Crystal & Symmetry & Case & Method & Remark & Result & expt. \\
\hline
Sn2PbBaO6 & Pm, no. 6 & - & DFT-PBEsol & - & direction-averaged hole mass mh (harmonic mean) 1.237 m_e & - \\
Ti2ZrHfO8 & Pm, no. 6 & sheared by +4.5% between the [100] and [010] axes & DFT-PBE & doubtful & direction-averaged hole mass mh (harmonic mean) 5.518 m_e & - \\
ordered Sn0.1Si0.4Ge0.5 & I-4, no. 82 & - & AM05 & - & direction-averaged hole mass mh (harmonic mean) 0.126 m_e & - \\
Al2Ga3InN6 & Cm, no. 8 & -1% (001) biaxial strain & DFT-r2SCAN & doubtful & direction-averaged hole mass mh (harmonic mean) 0.659 m_e & - \\
Pb4SSeTe2 & Pmm2, no. 25 & +0.8% (010) biaxial strain & DFT-PBEsol & doubtful: the gap is so narrow that the bands may be inverted & direction-averaged hole mass mh (harmonic mean) 0.100 m_e & - \\
TaVO5 & P21/m & +1.2% biaxial strain in the (001) plane & PBE+D3(BJ) & doubtful & direction-averaged hole mass mh (harmonic mean) 2.384 m_e & - \\
AlGaIn2O6 & R3, no. 146 & - & DFT-PBEsol & - & direction-averaged hole mass mh (harmonic mean) 1.868 m_e & - \\
Cd3SSeTe & P3m1, no. 156 & - & DFT-r2SCAN & - & direction-averaged hole mass mh (harmonic mean) 0.240 m_e & - \\
InAl5Te3Se3 & - & 2D sheet, under an in-plane biaxial strain of +4% & DFT-r2SCAN & - & direction-averaged hole mass mh (harmonic mean) 2.625 m_e; E_strained − E_unstrained 26.72 meV/atom; avg. in-plane σ2D (tension > 0) 2.909 N/m & - \\
Ti2CaBaO6 & P4mm, no. 99 & - & WC & doubtful: it relaxed to a cell whose proportions differ from the given one's by over 8% & direction-averaged hole mass mh (harmonic mean) 1.401 m_e & - \\
Al2SnGeO6 & R3, no. 146 & - & PBE+D3(BJ) & - & direction-averaged hole mass mh (harmonic mean) 1.611 m_e & - \\
Al2GaYN4 & C2/m, no. 12 & -1% strain applied along the [100] axis & DFT-r2SCAN & - & direction-averaged hole mass mh (harmonic mean) 0.472 m_e; E_strained − E_unstrained 1.317 meV/atom; uniaxial normal stress (compression negative) -4.050 GPa & - \\
diindium pentatelluride & I4/m, no. 87 & - & DFT-PBE & - & direction-averaged hole mass mh (harmonic mean) 0.533 m_e; G_Hill 10.64 GPa; aggregate Young's modulus Y (VRH) 24.49 GPa; elastic stiffness constant C11 26.89 GPa; elastic stiffness constant C12 -3.51 GPa & - \\
Sc4N3F3 & C2, no. 5 & +2% strain along [100], no Poisson relaxation & DFT-PBEsol & - & direction-averaged hole mass mh (harmonic mean) 2.431 m_e; E_strained − E_unstrained 2.955 meV/atom; uniaxial normal stress (compression negative) 4.184 GPa & - \\
TiGe2O6 & C2, no. 5 & +1.5% strain applied along the [001] axis & optB88-vdW & doubtful & direction-averaged hole mass mh (harmonic mean) 4.259 m_e & - \\
titania & Fm-3m, no. 225 & same cell size and shape as HfO2 & DFT (LDA) & - & direction-averaged hole mass mh (harmonic mean) 0.572 m_e & unstrained TiO2 (anatase, I41/amd): hole mass 0.8 m_e \\
Zn7HgSe4S4 & Pm, no. 6 & +2% (001) biaxial strain & DFT-PBEsol & - & direction-averaged hole mass mh (harmonic mean) 0.311 m_e & - \\
K2SnGeCl6 & Pm & -1.5% biaxial strain in the (100) plane & DFT-PBEsol & doubtful & direction-averaged hole mass mh (harmonic mean) 0.842 m_e & - \\
ZnCdMgS3 & P3m1, no. 156 & - & DFT-PBEsol & - & direction-averaged hole mass mh (harmonic mean) 0.441 m_e; G_Hill 20.83 GPa; aggregate Young's modulus Y (VRH) 56.40 GPa; elastic stiffness constant C11 96.71 GPa; elastic stiffness constant C12 47.57 GPa & - \\
SnSi2O6 & C2, no. 5 & +1% strain applied along the [001] axis & rev-vdW-DF2 & - & direction-averaged hole mass mh (harmonic mean) 2.901 m_e; E_strained − E_unstrained 0.302 meV/atom; uniaxial normal stress (compression negative) 0.729 GPa & - \\
Sr2ZrSnO6 & P4/mbm & - & DFT-PBE & doubtful & direction-averaged hole mass mh (harmonic mean) 2.312 m_e & - \\
Ge2Si3 & R-3m & - & DFT-PBEsol & - & direction-averaged hole mass mh (harmonic mean) 0.162 m_e & - \\
Ti3N2O3 & Cmc21, no. 36 & (001)-plane biaxial strain: +2.4%, cell clamped out of plane & DFT-PBE & - & direction-averaged hole mass mh (harmonic mean) 1.891 m_e; E_strained − E_unstrained 17.57 meV/atom; mean biaxial stress (tension positive) 9.502 GPa & - \\
SnGeSb2Te5 & R3m, no. 160 & - & optB88-vdW & doubtful: the gap is so narrow that the bands may be inverted & direction-averaged hole mass mh (harmonic mean) 0.231 m_e & - \\